Calculated properties

interstitial H in amorphous In-Si oxide (In:Si = 5:1), mean over samples, Fermi level at the conduction band minimum, against ½H2 by DD-PBE0 (remark: a learned potential made the glass; not checked against measurements) -> formation energy at the most stable site in charge state +1 -0.96 eV, minimum formation energy across sites in the -1 charge state, excluding non-hydride configurations at -1 0.27 eV
SiH3Cl* → SiH3* + Cl*, Ni/Si-terminated NiSi(111), 1.9 acac nm⁻² precoverage, 1.54 nm² cell, acac: acetylacetonate by harmonic transition-state theory on optB88-vdW//rev-vdW-DF2 (remark: the same calculation in rev-vdW-DF2 missed its lab check on clean surfaces' barriers; getting through the layer probably has a higher barrier) -> log10(k_1/s⁻¹), forward step, T = 200 °C 8.1, log10(k_1/s⁻¹), forward step, T = 300 °C 8.6, log10(k_1/s⁻¹), forward step, T = 400 °C 9.0, log10 of the site-normalized backward rate constant in s⁻¹ at unit coverages, 300 °C -0.2, log10 of the reactive sticking coefficient at 300 °C, neglecting site blocking by the layer -2.3
A-type lanthanum oxide, aluminum interstitial defect by HSE06 hybrid DFT (remark: this charge state isn't settled) -> shortest Al–O separation, defect charge 0 1.81 Å, shortest Al–O separation, defect charge -1 1.80 Å
rutile TiO2 with 2 In for Ti and 1 O vacancy in 16 formula units, lowest arrangement found, stress-free, space group P1, the ideal rutile cell's axes a ≤ b by DFT-LDA (remark: the same calculation in PBEsol on the r2SCAN+rVV10 structure missed its lab check; the rutile cell can't hold a distortion that may lower it) -> optical dielectric constant ε_opt (E ∥ a) 6.44, high-frequency dielectric constant along b 6.43, ε_∞ (E ∥ c) 7.49
supported W_6 cluster on bare RuAl(110), most stable structure located, not reacted with the substrate by DFT (PBEsol) (remark: the same calculation in r2SCAN+rVV10 missed its lab check) -> −E_form per atom of the adsorbed cluster, relative to isolated adatoms (positive = stable) 0.41 eV, E_(N−1) + E_1 − E_N (adsorbed clusters and isolated adatom) 0.22 eV, formation energy per atom relative to the bulk metal 1.54 eV, E_b = (E_slab + n E_atom − E_cluster/slab)/n 7.61 eV, ΔE of fission into supported clusters of size 4 and 2 1.21 eV, ΔE of fission into supported clusters of size 3 and 3 1.59 eV
splitting of adsorbed Rh(acac)(CO)2 into Rh(CH3C(O)CHC(CH2)O)(CO)2* and H* on Rh(111) with a preadsorbed CH3 density of 6.4 per nm², 1.57 nm² cell, acac: acetylacetonate by harmonic transition-state theory on rev-vdW-DF2 (remark: this method missed its lab check on clean surfaces' barriers; the barrier may be too high, as the path starts above the reactants' lowest state; any barrier to entering the layer is left out; may be too fast, as any rise to the separated fragments isn't counted) -> log10 of the reactive sticking coefficient at 300 °C, neglecting site blocking by the layer 0.0
amorphous As2Se3 network, reaction As-As + H2 → As-H + H-As of one molecule with one As-As bond, one bond chosen as typical (2.54 Å), attacked As coordinated by 2 Se and 1 As, leaving As by 2 Se and 1 As, angles to the bond 86°, 96° by r²SCAN on r²SCAN+rVV10 geometries (remark: barely checked against measurements; a learned potential made the glass; probably about 0.2 eV too low, to judge by coupled cluster on molecules) -> relative TS energy ΔE_TS (w.r.t. the gas-phase reactant and guest-free glass) 1.89 eV, activation energy relative to the molecule's lowest-energy state next to the bond 1.65 eV
gallium zinc oxide (amorphous, 1 Ga per 5 Zn), Zn atom (bonded to 3 O; 3.52 Å from the defect) at an O vacancy holding two H (charge +2; as one H on metal and a hydroxyl; the missing O was bonded to 4 Zn; nearest metals Zn at 1.9 Å, Zn at 1.9 Å, Zn at 2.3 Å, Zn at 2.9 Å and Zn at 3.1 Å) by HSE06 on r²SCAN geometries (remark: such values missed their lab check; a learned potential made the glass) -> electric quadrupole interaction constant C_Q(⁶⁷Zn) 52.7 MHz
clean InP(001)-2×4 mixed-dimer model, reaction NH3(g) → NH2* + H* (dissociative adsorption; NH2 goes to the In atom and H to the P atom) at the two atoms of one dimer (bare In and bare P), 2.77 nm² supercell by r²SCAN+rVV10 (remark: this method missed its lab check on barriers) -> reaction barrier with respect to the adsorbed initial state 1.40 eV, relative energy of the TS (separated reactants = 0) 0.53 eV, E_a (reverse) 0.64 eV
hydroxylated (101) face of α-cristobalite SiO2 with 4.9 OH nm⁻² present as single silanols, band of the symmetric B-O stretch of OH bonded to B (mixed with the Si-O stretch of O bonded to B and Si; motion of the slab's own bonds; one mode per cell) at the reacting site before the step B-O-H* + Hf(NMe2)4 → B-O-Hf(NMe2)3* + HNMe2 (earlier: BCl3 binds at O-H and loses Cl as HCl, then H2O replaces the grafted group's Cl with OH, releasing HCl (twice)), cell area 1.6 nm² by DFT (PBEsol) -> ⟨d⟩ of the stretching bonds 1.378 Å
bond scission in TaBr5* yielding TaBr4* + Br* on Al-terminated Al3Ta(110) after adsorption of an additional 17.2 Al atoms nm⁻², surface cell area 1.4 nm² by harmonic transition-state theory on RPBE//rev-vdW-DF2 (remark: the saddle has no imaginary mode on a rigid slab; may be too fast, as any rise to the separated fragments isn't counted; the reactant is unbound in this method, so this means little) -> log10(k_1/s⁻¹), forward step, T = 200 °C 8.9, log10(k_1/s⁻¹), forward step, T = 300 °C 9.4, log10(k_1/s⁻¹), forward step, T = 400 °C 9.8
outward migration of oxygen at the Si/Ti-terminated (210) surface of TiSi, axes b < c < a, the most weakly bound atom of an adsorbed layer of 5.1 O atoms/nm² (5 per cell), with the others left on the surface, from its most stable site up to 2.15 Å deep to that on the surface by r²SCAN+rVV10 on rescaled rev-vdW-DF2 geometries (remark: not checked against measurements; the saddle leads to a state with a displaced host atom) -> effective barrier for the overall process, ZPE not included 0.54 eV
the reaction HCl* → Cl* + H* on Si-terminated Mo3Si(110) precovered with 8.9 C per nm², 1.35 nm² cell by optB88-vdW//rev-vdW-DF2 (remark: the same calculation in rev-vdW-DF2 missed its lab check on clean surfaces' barriers; the surface itself rearranges; may include a further rebuilding of the surface; any barrier to entering the layer is left out) -> transition-state energy relative to the gas-phase reactant -0.08 eV
cubic diamond (carbon), boron at a substitutional site adjacent to beryllium at a substitutional site, charge 0, spin 1/2, about Cs symmetry, nucleus: C with 3 C at 1.50 to 1.52 Å and 1 Be at 1.68 Å, with the most spin by PBEsol on HSE06 geometries (remark: probably depends on the cell's size) -> isotropic ¹³C hyperfine coupling constant 23.6 MHz, ¹³C anisotropic hyperfine parameter b (A∥ = a + 2b) 20.6 MHz, Voronoi spin population of the atom 0.161 electrons
gaseous InBr2, name: indium dibromide by binary-encounter-Bethe (BEB) theory on Hartree-Fock orbitals with an ωB97M-V threshold (remark: this method missed its lab check) -> peak electron-impact TICS 11.8 Å²
GeCl4(NH3)(g) dissociating to GeCl4(g) and NH3(g) by CCSD(T)//ωB97X-D3(BJ) (remark: not checked against measurements) -> ΔE_diss(0 K) 0.10 eV